A surface Cu atom (bonded to 8 Cu, and to Ge of the adsorbate; level with the adsorbate-free surface's top heavy atom) beside reacted GeH4 (split into GeH3 (on Cu) and H (on Cu)) on clean Cu(100) (adsorbate coverage of 0.99 per nm²) was studied in RPBE ΔSCF on r2SCAN+rVV10 geometries (remark: its lab check passed, but had no case like this; other products may be lower), where its core-level Cu 2p3/2 binding energy (from the Fermi level, calibrated to one measured line) equals 932.73 eV and its core-level Cu 2p3/2 binding-energy shift (relative to the substrate's own line) equals -0.08 eV.